DFT results

Crystal & Symmetry & Case & Theory & Remark & Result \\
\hline
NaLiRaSnS4 & I-4 & - & M06-2X & - & calculated E$_g$ (direct) 5.887 eV; median optical excitation energy 9.570 eV \\
delafossite PdCoO$_2$ & - & under uniaxial strain of -2% in the [0001] direction & OFR2 & - & density of states within about 0.2 eV of the Fermi energy 0.133 states/eV per atom \\
Mn-Au-Ag compound Mn$_2$Au$_4$Ag$_3$ & C2/m & - & LDA & doubtful: it includes the strain energy of another functional's geometry & formation energy 0.14 eV per atom \\
tantalum tin sulfide Ta$_2$Sn$_3$S$_{10}$ & P$\bar{3}$m1 & lattice parameters set to Ta$_2$Sn$_3$Se$_{10}$ values & r2SCAN+rVV10 & - & density of states within about 0.4 eV of the Fermi energy 0.319 states/eV per atom \\
Pt-Co-Ni compound PtCoNi$_{14}$ & Amm2 & - & r2SCAN & - & formation energy 0.00 eV per atom \\
VTi$_2$S$_2$Se$_4$ & P3m1 & - & HSE06+D3(BJ) & - & density of states within about 0.2 eV of the Fermi energy 0.065 states/eV per atom; electron spin polarization in an energy window around E$_F$ 36.90 %; largest single-site spin moment (m$_{max}$) 1.297 Bohr magnetons \\
Ru-Cu-Co compound RuCu$_3$Co$_5$ & I$\bar{4}$m2 & - & PBEsol & - & magnetic moment 1.11 Bohr magnetons per atom \\
Hf5Zn2Al & I4/mmm & - & PBEsol & without LO-TO splitting & top zone-centre optical mode 260 cm^-1 \\
H2Mg2O3 & P-3m1 & - & r2SCAN+D3(BJ) & - & formation energy -2.19 eV per atom \\
U-Co-Ga compound UCoGa$_5$ & P4/mmm & ε = +3% along [001], all other strain components zero & PET-OMat-S (machine-learned potential) & without LO-TO splitting & top zone-centre optical mode 233 cm^-1 \\
copper silver aluminum telluride CuAgAl$_2$Te$_4$ & Aem2 & - & r2SCAN & - & calculated VBM–CBM gap 0.61 eV \\
rubidium vanadium nitride RbVN$_2$ & Fd$\bar{3}$m & - & SG4 & - & arithmetic mean of the Voigt and Reuss shear moduli 37.80 GPa; E$_{VRH}$ 101.7 GPa; C11 139.9 GPa; C12 94.21 GPa; C44 53.00 GPa \\
Sn$_4$GeSi$_3$ & P3m1 & at 3 GPa & r2SCAN & - & calculated VBM–CBM gap 0.00 eV \\
AgZnAlSe3 & Cm & Cm order with 57% unlike pairs & PBEsol & - & formation energy -0.57 eV per atom \\
RaMgPH & P3m1 & - & PET-MAD-S 1.6 (machine-learned potential) & - & formation energy -0.82 eV per atom \\
HgB$_2$C$_8$N$_8$ & P$\bar{3}$m1 & at 0.5 GPa & rev-vdW-DF2 & - & mean atomic volume 16.1 Å3/atom \\
HfPtS$_3$Te & P3m1 & under uniaxial strain of +4.5% in the [0001] direction & rev-vdW-DF2 & doubtful: the gap is so narrow that the bands may be inverted & harmonic average of the effective mass of holes over crystal directions 2.789 m₀ \\
yttrium tantalum bismuth oxide YTaBi$_2$O$_8$ & Cmmm & - & PBEsol & - & mean atomic volume 14.2 Å3/atom \\
Cs2GeClBr3 & Immm & -1% biaxial strain in the (001) plane & HSE06 & - & calculated VBM–CBM gap 1.86 eV \\
lead hafnium nitride PbHfN$_2$ & P4/nmm & lattice parameters set to BaHfN$_2$ values & LDA & - & harmonic average of the effective mass of holes over crystal directions 0.319 m₀ \\
In2AlGa5P6Bi2 & Pm & - & PBEsol & - & formation energy -0.15 eV per atom \\
C$_{10}$H$_{12}$O$_8$ & P$\bar{1}$ & at 1.5 GPa & BLYP+D3 & doubtful & electron effective mass 5.19 m₀ \\
niobium telluride Nb$_5$Te$_4$ & I4/m & - & WC & - & density of states within about 0.2 eV of the Fermi energy 0.615 states/eV per atom \\
Zr2AgAuHg4 & Amm2 & - & MACE-MPA-0 (machine-learned potential) & doubtful: it relaxed to a cell whose proportions differ from the given one's by over 8%; without LO-TO splitting & top zone-centre optical mode 150 cm^-1 \\